{"formula": "HfNiSi", "sg": "Pnma", "xc": "r²SCAN", "shear modulus [GPa]": 115, "Young's modulus [GPa]": 286}
{"formula": "hexagonal Sc5W2AlB8C2", "sg": "P-6m2", "xc": "r2SCAN+rVV10", "shear modulus [GPa]": 166, "Young's modulus [GPa]": 393}
{"formula": "Ca3CdHf4O12", "sg": "R3", "xc": "r²SCAN", "shear modulus [GPa]": 62, "Young's modulus [GPa]": 162}
{"formula": "ZnInNS", "sg": "Pca21", "xc": "r²SCAN", "shear modulus [GPa]": 44, "Young's modulus [GPa]": 116}
{"formula": "Mg5Al2Te8", "sg": "I-4m2", "xc": "r2SCAN+rVV10", "shear modulus [GPa]": 15, "Young's modulus [GPa]": 39}
{"formula": "orthorhombic Zr3P", "sg": "Pnma", "xc": "GGA-PBEsol", "shear modulus [GPa]": 62, "Young's modulus [GPa]": 160}
{"formula": "hexagonal Hf5CuSn3", "sg": "P6_3/mcm", "xc": "r2SCAN+rVV10", "shear modulus [GPa]": 72, "Young's modulus [GPa]": 183}
{"formula": "tetragonal MnFe5RhPt", "sg": "P4mm", "xc": "r²SCAN", "shear modulus [GPa]": 79, "Young's modulus [GPa]": 208}
{"formula": "cubic Hf3In", "sg": "Pm-3m", "xc": "r²SCAN", "shear modulus [GPa]": 67, "Young's modulus [GPa]": 167}
{"formula": "rhombohedral TiTaVC2", "sg": "R3m", "xc": "r²SCAN", "shear modulus [GPa]": 154, "Young's modulus [GPa]": 382}
{"formula": "trigonal Ca4Au2O9", "sg": "P-3c1", "xc": "r²SCAN", "shear modulus [GPa]": 41, "Young's modulus [GPa]": 111}
{"formula": "cubic PaN", "sg": "Fm-3m", "xc": "r²SCAN", "shear modulus [GPa]": 101, "Young's modulus [GPa]": 265}
{"formula": "tetragonal Na7CuTa4Sb4O24", "sg": "P-4", "xc": "r²SCAN", "shear modulus [GPa]": 101, "Young's modulus [GPa]": 251}
{"formula": "L10 CoNi", "xc": "r²SCAN", "shear modulus [GPa]": 91, "Young's modulus [GPa]": 240, "experimental value": "CoNi (fcc, Fm-3m): shear modulus 69.6 GPa, Young's modulus 183.4 GPa (tensile test)"}
{"formula": "tetragonal Er2Ta3Ir15", "sg": "P4/mmm", "xc": "r²SCAN", "shear modulus [GPa]": 174, "Young's modulus [GPa]": 435}
{"formula": "triclinic PbY2TiTa2O12", "sg": "P-1", "xc": "r²SCAN", "shear modulus [GPa]": 71, "Young's modulus [GPa]": 185}
{"formula": "cubic Hf2OsZn", "sg": "Fm-3m", "xc": "GGA-PBEsol", "shear modulus [GPa]": 62, "Young's modulus [GPa]": 166}
{"formula": "HfTa3N6", "sg": "P21/m", "xc": "r²SCAN", "shear modulus [GPa]": 150, "Young's modulus [GPa]": 386}
{"formula": "orthorhombic LuB3", "sg": "Pbam", "xc": "r²SCAN", "shear modulus [GPa]": 105, "Young's modulus [GPa]": 258}
{"formula": "ScTaB3", "sg": "Cmcm", "xc": "r²SCAN", "shear modulus [GPa]": 222, "Young's modulus [GPa]": 510}
{"formula": "orthorhombic Lu2Hf4Ga3C3", "sg": "Cmcm", "xc": "r²SCAN", "shear modulus [GPa]": 89, "Young's modulus [GPa]": 216}
{"formula": "W7ReC8", "sg": "P-6m2", "xc": "r²SCAN", "shear modulus [GPa]": 314, "Young's modulus [GPa]": 751}
{"formula": "Sc5Cu2Bi", "sg": "P4/mmm", "xc": "r²SCAN", "shear modulus [GPa]": 37, "Young's modulus [GPa]": 94}
{"formula": "trigonal ordered Na0.5Li0.5Si2N3", "sg": "P3_1", "xc": "r²SCAN", "shear modulus [GPa]": 128, "Young's modulus [GPa]": 313}